When orthorhombic Ca2Pb (dicalcium plumbide) (No. 62) is calculated with r2SCAN shifted to the HSE06 gap, the index of refraction along a at a wavelength of 589 nm is 3.76, the RI at 589 nm (along b) is 3.63 and the refractive index at 589 nm for light polarized along c is 4.73.

We ran r2SCAN on SrPt6Au6 (Immm) and found that its Pt–Pt nearest-neighbor distance is 2.70 Å, its nearest-neighbour bond length d(Pt–Au) is 2.74 Å and its nearest-neighbour bond length d(Sr–Au) is 3.08 Å.

When Rb2CuTaS4 (Fddd) is calculated with r2SCAN+rVV10, the mean Rb Bader volume is 28.4 Å^3, the mean Cu Bader volume is 13.9 Å^3, the mean Ta Bader volume is 14.1 Å^3 and the mean S Bader volume is 33.7 Å^3.

When YBiCr2O8 (F222) is calculated with HSE06, the calculated lowest direct bandgap is 1.70 eV and the calculated Eg^SOC is 1.62 eV.